First-principles data

formula & space group & method & ΔH$_f$ [eV atom⁻¹] & lab value \\
\hline
Pd$_5$MnSi & P4/mmm & r²SCAN & -0.54 & - \\
brannerite-type magnesium metavanadate & - & r2SCAN+rVV10 & -2.68 & formation enthalpy = -2200.5 kJ/mol (298 K) \\
PdGeSeS$_2$ & C2/m & r2SCAN+rVV10 & -0.40 & - \\
GaV$_5$ & Cmmm & r²SCAN & -0.17 & - \\
GaNaAs & C2/m & r²SCAN & -0.51 & - \\
Np$_3$PbTl$_2$S$_8$ & R3m & r2SCAN+rVV10 & -1.29 & - \\
ordered VFeCoGe$_{0.5}$Si$_{0.5}$ & P$\bar{4}$m2 & r²SCAN & -0.30 & - \\
Ni$_3$PoO$_6$ & R3 & r2SCAN+U & -1.07 & - \\
Au$_4$ZrMg$_5$ & P4/mmm & r²SCAN & -0.47 & - \\
Y3HfSb4 & P2/c & r2SCAN+rVV10 & -1.17 & - \\
SrBiBSe4 & C2/m & r2SCAN+rVV10 & -0.86 & - \\
Pb7Br2F12 & P-6 & r²SCAN & -2.37 & - \\
Pb$_2$Ca$_6$NF & Fm$\bar{3}$m & r²SCAN & -1.41 & - \\
KAg2(SeO3)2 & P-1 & r²SCAN & -0.83 & - \\
ScDySb & P4/nmm & r2SCAN+rVV10 & -1.02 & - \\
Re$_2$Gd$_2$Si$_2$B & C2/m & r²SCAN & -0.63 & - \\
Pt$_6$Ni$_5$As & Immm & r²SCAN & -0.11 & - \\
In$_2$ZnIr$_3$ & P4/mmm & r²SCAN & -0.17 & - \\
AuAsTe$_2$ & P4/mmm & r2SCAN+rVV10 & 0.03 & - \\
C$_{38}$H$_{22}$Br$_2$N$_2$O$_6$Zn & P$\bar{1}$ & r2SCAN+rVV10 & -0.13 & - \\
MoNb$_4$Si$_3$ & I4/mcm & r²SCAN & -0.67 & - \\
MoTmO$_4$Cl & C2/m & r²SCAN & -2.76 & - \\
RuScB$_4$ & Cmmm & r²SCAN & -0.68 & - \\
Al$_5$Ga$_6$Mg & C2/m & r²SCAN & 0.07 & - \\
ErDy$_2$Li$_3$Se$_6$ & C2/m & r²SCAN & -1.96 & - \\
Au$_5$Cu$_6$Pd & Immm & r²SCAN & -0.09 & - \\
Ti2CoPdCu2Al2 & P-4m2 & r²SCAN & -0.50 & - \\
Pu$_3$PdRb$_2$O$_{12}$ & R$\bar{3}$ & r2SCAN+U & -2.16 & - \\
Cd3In4Cl10 & I4/mmm & r2SCAN+rVV10 & -1.18 & - \\
GeB$_2$O$_5$ & P1 & r2SCAN+rVV10 & -2.20 & - \\
ordered YSn$_{0.5}$Si$_{0.5}$ & Amm2 & r²SCAN & -0.82 & - \\
NpBaO$_3$ & Pnma & r2SCAN+U & -3.44 & - \\